Computed values

Formula	Space group	Case	Theory	Remark	WF [eV]
Co	-	slab cut parallel to the (0001) plane, about 14 Å thick, with Pd for the outermost Co	WC	-	5.3
ZrTaCN	R3m	(11-20) surface plane, 8.0 Å film	PBE	-	3.3
ZrVP	Pnma	(100) surface plane, 9.8 Å film	r2SCAN	-	4.6
GaSbSe2Te	R3m	two-dimensional structure, 2 layers	LDA	doubtful	5.5
VTaC2	R-3m	(10-10) surface plane, 5.2 Å film	PBE	-	4.2
Rh2Al9	-	slab cut parallel to the (001) plane, about 9 Å thick	r2SCAN	-	4.5
TiFeSb	F-43m	(110) surface plane, 10.4 Å film	BLYP	-	3.4
PdSn4	Ccce	(001) surface plane, 9.6 Å film	PBE	-	4.4
Ti2HfCN2	Immm	(001) surface plane, 13.9 Å film	PBEsol	-	3.3
Na2CoSnO4	C2/m	(010) surface plane, 4.7 Å film	r2SCAN	-	4.3
NbWS4	Cm	two-dimensional structure, 1 layer	optB88-vdW	-	6.1
SrNiO2	Cmcm	(001) surface, 3.7 Å film	PBEsol	-	3.4
Mo	-	slab cut parallel to the (111) plane, about 8 Å thick, with Fe for the outermost Mo	PBEsol	-	4.4
ZrWC2	P-6m2	(11-20) surface plane, 9.1 Å film	optB88-vdW	-	3.7
LiAg2Cd	Fm-3m	(110) surface plane, 7.0 Å film	r2SCAN+D3(BJ)	-	4.0
Hf3Ge2	P4/mbm	(100) surface plane, 7.1 Å film	PBEsol	-	3.9